Computed values

## amorphous InGaO_x (In/Ga = 2/1), O atom (bonded to 3 In and 1 Ga; 2.61 Å from the defect) at interstitial H (charge -1; as H on metal; nearest metals In at 1.9 Å, In at 1.9 Å, Ga at 2.5 Å, Ga at 2.6 Å and In at 3.2 Å)
HSE06 on r²SCAN geometries results
remark: such values missed their lab check; a learned potential made the glass; usually not the lowest form at this charge; includes a lasting rearrangement of the glass
quadrupole coupling C_Q of ¹⁷O: -2.83 MHz

## amorphous InGaO_x (In/Ga = 1/1), O atom (bonded to 3 In; 3.66 Å from the defect) at an O vacancy (charge +2; the missing O was bonded to 2 In and 1 Ga; nearest metals In at 2.1 Å, In at 2.4 Å, Ga at 2.6 Å, Ga at 3.6 Å and In at 3.7 Å)
HSE06 on r²SCAN geometries results
remark: such values missed their lab check; a learned potential made the glass; includes a lasting rearrangement of the glass
quadrupole coupling C_Q of ¹⁷O: 6.08 MHz

## amorphous oxide with a metal composition of In:Ga:Zn = 4:2:3, O atom (bonded to 2 In and 2 Ga; 2.82 Å from the defect) at an O vacancy holding one H (charge -1; as H on metal; the missing O was bonded to 3 In and 1 Zn; nearest metals In at 2.2 Å, In at 2.2 Å, Zn at 2.3 Å, In at 2.3 Å and Ga at 3.2 Å)
LAK on r²SCAN geometries results
remark: such values missed their lab check; a learned potential made the glass; it may ionize in a larger cell; metals trap two of the electrons, and in HSE06 such forms are almost never as stable as charge +1
quadrupole coupling C_Q of ¹⁷O: 1.42 MHz

## amorphous InGaZnO₄, O atom (bonded to 1 In and 3 Zn; 2.89 Å from the defect) at interstitial H (charge -1; as H on metal; nearest metals Zn at 1.7 Å, Zn at 1.7 Å, Ga at 2.8 Å, Zn at 3.4 Å and Ga at 3.5 Å)
r2SCAN results
remark: such values missed their lab check; a learned potential made the glass; usually not the lowest form at this charge; includes a lasting rearrangement of the glass
quadrupole coupling C_Q of ¹⁷O: -2.29 MHz
field-gradient asymmetry η: 0.31

## amorphous In-Ga-Zn oxide (In:Ga:Zn = 1:4:1), O atom (bonded to 1 In, 2 Ga and 1 Zn; 3.16 Å from the defect) at an O vacancy (charge +2; the missing O was bonded to 2 In and 1 Ga; nearest metals Ga at 2.2 Å, In at 2.5 Å, In at 2.6 Å, Ga at 3.1 Å and In at 3.4 Å)
HSE06 on r²SCAN geometries results
remark: such values missed their lab check; a learned potential made the glass; the sign means little, as η is near 1
quadrupole coupling C_Q of ¹⁷O: -2.74 MHz

## amorphous InZnO_x (In/Zn = 1/3), O atom (bonded to 2 In and 2 Zn; 3.13 Å from the defect) at an O vacancy (charge +2; the missing O was bonded to 4 In; nearest metals In at 2.2 Å, In at 2.5 Å, In at 2.6 Å, In at 2.6 Å and Zn at 2.9 Å)
HSE06 on r²SCAN geometries results
remark: such values missed their lab check; a learned potential made the glass
quadrupole coupling C_Q of ¹⁷O: 2.80 MHz

## amorphous oxide with a metal composition of In:Ga:Zn = 1:3:2, O atom (bonded to 1 In and 2 Ga; 2.45 Å from the defect) at an O vacancy holding one H (charge -1; as H on metal; the missing O was bonded to 2 In and 1 Ga; nearest metals Ga at 1.8 Å, In at 1.8 Å, In at 2.0 Å, Ga at 3.2 Å and Ga at 3.2 Å)
LAK on r²SCAN geometries results
remark: such values missed their lab check; a learned potential made the glass; it may ionize in a larger cell; metals trap two of the electrons, and in HSE06 such forms are almost never as stable as charge +1
quadrupole coupling C_Q of ¹⁷O: 5.29 MHz

## amorphous In-Ga-Zn oxide (In:Ga:Zn = 3:1:2), O atom (bonded to 3 In and 1 Zn at 1.92 to 2.25 Å), defect-free, quenched sample 6
HSE06 on r²SCAN geometries results
remark: such values missed their lab check; a learned potential made the glass
quadrupole coupling C_Q of ¹⁷O: -2.03 MHz